At the GGA-PBEsol level, (100) cleavage with Sb replacing Fe atoms at the fracture plane in elemental iron (Fe) [Im-3m, #229] (Γ_Sb = 3.22 nm⁻² (1 per 4 primitive 2D cells), cell charge q = 0, cleaved between atomic planes spaced by 1.39 Å) (remark: this method missed its lab check) shows an E_seg per Sb atom (bulk → relaxed cleavage surface, negative values weaken cohesion) of -2.80 eV and a relative change in relaxed work of separation with respect to the pure crystal of -23.3 %.
At the HSE06 on r2SCAN geometries level, (10-10) cleavage with Sb replacing N atoms at the fracture plane in aluminium nitride (AlN) [P6₃mc, #186] (WZ phase, Sb coverage of the plane 1.62 nm⁻² = 1 per 4 primitive surface cells, cell charge q = 0, interlayer distance at the cut 1.79 Å, both surfaces Al–N terminated) (remark: not checked against measurements; may depend on the slab's thickness) shows an E_seg per Sb atom (bulk → relaxed cleavage surface, negative values weaken cohesion) of -6.67 eV, a relative change in relaxed work of separation with respect to the pure crystal of -37.0 % and a relaxed work of separation W_sep (both surfaces combined) of 2.94 J/m2.